Calculated properties

Within r2SCAN+rVV10 on r2SCAN geometries, the recoil ejection of S from the surface of initially clean Cu(111) surface with S at a coverage of 1.5 × 10¹⁴ cm⁻² (topmost S, bonded to 3 Cu atoms of the slab, initial velocity along the outward normal, 0.66 nm² supercell, T = 0 K) (remark: the same calculation in r2SCAN missed its lab check on differences between elements' cohesive energies) is found to have an unrelaxed removal energy of neutral S (all atoms fixed) of 4.76 eV.
gaseous Mn(NH2)(CO)3⁻ (anion of: amidotricarbonylmanganese) was studied in ωB97M-V//ωB97X-D3(BJ), where its lowest-energy spin multiplicity equals 2.
Within DFT (r2SCAN), interstitial H in the HfSiO4/Si(001) interface region (HfSiO4/Si(001) interface 1 (upper Si face), 0.2 Å into the a-HfSiO4, bound to 1 Si in the +1 charge state and 1 Si in the -1 state) (remark: one site in one model; its rebonding leaves an atom further out short of a bond; not converged with the cell's size; its depth differs with its charge; the same calculation in HSE06 missed its lab check) is found to have a defect effective U parameter centered on charge state 0 of -1.29 eV.
Within r2SCAN on r2SCAN+rVV10 geometries, a C atom (bonded to 3 H and Si; one of 6 alike) of intact adsorbed SiMe3(NHSiMe3) on clean Ge(100)-p(2×2) with buckled dimers (adsorbed at a surface density of 0.78 × 10¹⁴ per cm²) is found to have a ground-state Bader charge of C of -0.71 e, a final-state partial charge on C from Bader analysis, including the charge of the core hole of -1.43 e, a core-hole-induced increase in the adsorbate's Bader electron count (overestimates CT) of 0.15 and a spread of initial-state C 1s binding-energy shifts over like sites (maximum minus minimum) of 0.38 eV.
Within optB88-vdW//rev-vdW-DF2, the reaction SiCH3* → CH3* + Si* on Si-terminated NiSi2(111) precovered with 5.2 CH3 per nm² (A = 1.15 nm²) (remark: not checked against measurements) is found to have a reaction energy for separately adsorbed reactants and products of -0.25 eV.
Within a collision-limit estimate on PBE0-D3(BJ) with Lindemann falloff, the gas-phase reaction HfCpCl3 → HfCpCl2 + Cl (remark: not checked against measurements) is found to have a log10(k_max / s⁻¹) at 300 °C in 100 Pa N2, with k_max an upper bound on the rate constant of -27.5.
the reaction Ru(Me-amd)2(CO)2* → Ru(Me-amd)2(CO)* + CO* on Al-terminated RuAl(100) precovered with 1.9 CH3CH(CH2)CH3 per nm² (1.61 nm² cell, Me-amd: N,N'-dimethylacetamidinate) was studied in optB88-vdW//rev-vdW-DF2 (remark: the same calculation in rev-vdW-DF2 missed its lab check on clean surfaces' barriers; the saddle has no imaginary mode on a rigid slab; DFT didn't follow the whole path), where its energy barrier for the surface reaction from the adsorbed initial state equals 0.54 eV and its apparent activation energy relative to the gas-phase reactant equals -2.38 eV.
A defect pair of a F dopant on an O site and a Si dopant on a Ge site in α-quartz germania (charge +1, C1 symmetry, local vibrational mode: the 2nd highest of 9) was studied in DFT (r2SCAN) (remark: its lab check passed, but had no case like this; may lie within the host's longitudinal optical band), where its Δω_harm (²⁸Si→³⁰Si at defect Si) equals -7.8 cm⁻¹.
Within r2SCAN on HSE06 geometries, a defect pair of a B dopant on a Si site and interstitial H in hafnon (hafnium orthosilicate) (spin-1/2 center with charge +1 and roughly C1 symmetry) is found to have a combined contribution of all boron atoms to the net spin magnetisation of -0.02 electrons, a combined contribution of all hydrogen atoms to the net spin magnetisation of 0.00 electrons, a combined contribution of all hafnium atoms to the net spin magnetisation of -0.02 electrons, a combined contribution of all oxygen atoms to the net spin magnetisation of 1.04 electrons and a combined contribution of all silicon atoms to the net spin magnetisation of 0.00 electrons.
Within PBE0-D3(BJ)/SMD//B3LYP-D4, H3O⁺-mediated Sc–O bond hydrolysis in ScCl2(H2O)–OSc(OH)2(H2O) (Sc2O3 cluster model) in aqueous solution (extra explicit H2O: 3, etchant: 1 mol/L, reaction type: hydrolysis) (remark: this method missed its lab check; the metal has fewer neighbors than in many solids, so may react far more easily than its film; the metal may hold too few waters; ωB97M-V's barriers on metals are below measured ones; forms with a further bridge, which can be much lower, were left out) is found to have a Δ‡G at 25 °C (greatest increase from the reactants or any preceding local minimum) of 49.3 kJ mol⁻¹ and a log10 k (Eyring, per bond, k in s⁻¹, 25 °C, 1 M etchant) of 4.2.
One impact of a neutral 75 eV Ar atom on monoclinic HfO2(-111) after fluorination to a coverage of 18.3 F/nm² (impinging along the normal 0.1 Å from the top atom (F), path 0.08 Å from F raised 1.8 Å above the top and 0.69 Å from Hf at the top, 0 K substrate, depth positive below the host's top atom, negative above) was studied in r2SCAN molecular dynamics (remark: one trajectory, not a mean), where its nearest-neighbor distance of the projectile at t = 56.8 fs equals 2.58 Å, its nearest-neighbor distance of the projectile at t = 98.3 fs equals 2.78 Å, its nearest-neighbor distance of the projectile at t = 139.5 fs equals 2.98 Å and its nearest-neighbor distance of the projectile at t = 181.9 fs equals 3.36 Å.
An In atom (with a share of the trapped electrons; neighbours O at 2.17, 2.18, 2.50 and 2.53 Å; nearest metal Zn at 2.66 Å; 1.79 Å from the defect) at an O vacancy holding one H (charge -1; as H on metal; the missing O was bonded to 1 In and 3 Zn; nearest metals Zn at 1.7 Å, In at 1.8 Å, Zn at 2.2 Å, Zn at 2.5 Å and Zn at 3.5 Å) in amorphous 1:1:2 indium-gallium-zinc oxide was studied in LAK ΔSCF on r2SCAN geometries (remark: not checked against measurements; a learned potential made the glass; it may ionize in a larger cell; metals trap two of the electrons, and in HSE06 such forms are almost never as stable as charge +1; without the cell's charged background, about 0.2 eV higher per unit of positive charge), where its core-electron binding energy shift ΔCEBE of In 3d from the In mean in the defect-free film equals -0.83 eV.
Within HSE06 on r2SCAN geometries, an O atom (bonded to 4 Ga; 2.56 Å from the defect) at interstitial H (charge +1; as a hydroxyl; nearest metals Ga at 2.3 Å, Ga at 2.5 Å, Ga at 2.6 Å, In at 2.8 Å and In at 2.9 Å) in amorphous In-Ga mixed oxide with a molar In-to-Ga ratio of 1:2 (remark: such values missed their lab check; a learned potential made the glass) is found to have a ¹⁷O NMR quadrupolar coupling parameter C_Q of 2.54 MHz.
antipolar orthorhombic (Pbca) Hf0.5Zr0.5O2 with Sc on 3.12% of the cation sites and P on 3.12% of the cation sites (stress-free, one quasi-random Hf15Zr15ScPO64 cell) was studied in r2SCAN+rVV10, where its average volume per cation equals 33.40 Å^3.
Within optB88-vdW//rev-vdW-DF2, H abstraction from CH3CH2I* forming CH3CHI* and H* on Ru(0001) functionalized with 2.5 acac per nm² (1.59 nm² cell, acac: acetylacetonate) (remark: not checked against measurements) is found to have a reaction energy for separately adsorbed reactants and products of 0.81 eV.
A defect pair of a N dopant on an O site and a Si dopant on an Y site in cubic yttria [Ia-3, No. 206] (charge-state-specific ground-state geometry) was studied in DD-r2SCAN (remark: the supercell may bias an open shell's anisotropy; not checked against measurements), where its lowest eigenvalue of the elastic dipole tensor in charge state +1, with the Fermi level at the VBM (positive for lattice expansion) equals -13.5 eV, its elastic dipole P_mid (intermediate eigenvalue, positive for outward expansion of the crystal), charge +1, E_F = VBM equals -10.6 eV and its highest elastic dipole principal value for the defect with charge +1, Fermi level at the top of the valence band (expansion positive) equals -7.8 eV.